{"compound": "AlZnPt2", "space_group": "P4/mmm, No. 123", "method": "r2SCAN meta-GGA", "bulk modulus B [GPa]": 198}
{"compound": "TlAg3O3", "space_group": "C2/c", "method": "r2SCAN meta-GGA", "formation enthalpy [eV per atom]": -0.35}
{"compound": "La2CoSnO6", "space_group": "P21/c", "method": "r2SCAN+U", "V/N [Å³/atom]": 13.1}
{"compound": "InPbO2Cl", "space_group": "P4mm, No. 99", "method": "r2SCAN+rVV10", "formation enthalpy [eV per atom]": -1.59}
{"compound": "BiCl3", "space_group": "Cmcm, No. 63", "method": "r2SCAN meta-GGA", "density [g cm⁻³]": 4.96, "formation energy with respect to competing phases [meV atom⁻¹]": 10, "cohesive energy per atom [eV per atom]": 2.68, "experimental value": "BiCl3 (phase not stated): density 4.75 g/cm³ (298 K), cohesive energy 2.47 eV per atom (heats of formation)"}
{"compound": "NaSbTe2", "space_group": "C2/c, No. 15", "method": "r2SCAN meta-GGA", "V/N [Å³/atom]": 33.4}
{"compound": "Mo5Ti5Ge2B4", "space_group": "Cm, No. 8", "method": "PBEsol, at 300 K with vibrations", "mean atomic volume at T = 300 K from the PBEsol functional with lattice vibrations [Å³/atom]": 12.90}
{"compound": "CoNa2KO4", "space_group": "I-42m, No. 121", "method": "r2SCAN meta-GGA", "density [g cm⁻³]": 2.97, "cohesive energy per atom [eV per atom]": 3.78}
{"compound": "Mn3Rh", "space_group": "I4/mmm", "method": "r2SCAN meta-GGA", "density [g cm⁻³]": 7.90, "formation energy with respect to competing phases [meV atom⁻¹]": 8, "cohesive energy per atom [eV per atom]": 4.10, "DOS at the Fermi level [per eV per atom]": 0.43}
{"compound": "AuFr2Br5", "space_group": "P4/mmm, No. 123", "method": "r2SCAN meta-GGA", "formation enthalpy [eV per atom]": -1.12}
{"compound": "Ga2Ru2MnGe2", "space_group": "I4_1, No. 80", "method": "r2SCAN meta-GGA", "magnetic moment [μ_B/atom]": 0.00}
{"compound": "LiErTe2", "space_group": "I41/amd", "method": "r2SCAN+rVV10", "V/N [Å³/atom]": 28.1}
{"compound": "LiOsWO6", "space_group": "P-421m", "method": "r2SCAN meta-GGA", "formation enthalpy [eV per atom]": -1.85}
{"compound": "WMg3N4", "space_group": "Cmcm, No. 63", "method": "DFT (PBEsol)", "density [g cm⁻³]": 4.85}
{"compound": "FeK3S4", "space_group": "Fmm2, No. 42", "method": "DFT (PBE)", "magnetic moment [μ_B/atom]": 0.00}
{"compound": "YbOCl", "space_group": "P4/nmm", "method": "r2SCAN+rVV10", "V/N [Å³/atom]": 16.0}
{"compound": "CrOF", "space_group": "Cmcm, No. 63", "method": "r2SCAN+rVV10", "largest site-resolved magnetic moment [Bohr magnetons]": 2.42, "net magnetization [T]": 0.98, "energy of the lowest non-ferromagnetic order relative to the ferromagnetic state [meV per magnetic atom]": 0.0}
{"compound": "Nb2TaSiB", "space_group": "Cmcm, No. 63", "method": "DFT (PBE)", "formation enthalpy [eV per atom]": -0.61}
{"compound": "CsMn4P3", "space_group": "P4/mmm", "method": "r2SCAN meta-GGA", "magnetic moment [μ_B/atom]": 0.00}
{"compound": "ScCu5S4", "space_group": "P2/m, No. 10", "system": "non-spin-polarized", "method": "r2SCAN meta-GGA", "V/N [Å³/atom]": 16.0}
{"compound": "Sc2CaSrO5", "space_group": "Cmcm, No. 63", "method": "DFT (PBE)", "computed smallest direct gap [eV]": 3.41}
{"compound": "SrLaAsTe", "space_group": "P4/mmm", "method": "DFT (PBE)", "V/N [Å³/atom]": 33.3}
{"compound": "GaIrSc", "space_group": "P-62m, No. 189", "method": "r2SCAN meta-GGA", "magnetic moment [μ_B/atom]": 0.00}
{"compound": "Mn3Sb2As", "space_group": "C2/c, No. 15", "method": "r2SCAN meta-GGA", "V/N [Å³/atom]": 20.2}